DFT results

formula & space group & case & functional & remark & result \\
\hline
wurtzite AlN & - & Y-for-Al substitution paired with an Al vacancy, total magnetization (μB): 1 for q = -2, 0 for q = -3, metastable minimum for q = -3 & DD-r2SCAN & - & mass-weighted displacement ΔQ between the charge states (-2/-3) 2.21 amu^½ Å; largest displacement of an atom between the charge states (-2/-3) 0.33 Å \\
HfO2 & Pca21 & Li migration by the interstitial mechanism, path: the lowest for long-range travel along one line, charge +1 & HSE06 & not checked against measurements & migration barrier 1.17 eV; migration volume (positive if pressure raises the barrier) 0.1 Å³; slope of the migration barrier with tensile biaxial strain in the (001) plane 0 meV/%; slope of the migration barrier with tensile strain under uniaxial stress along [100] -5 meV/% \\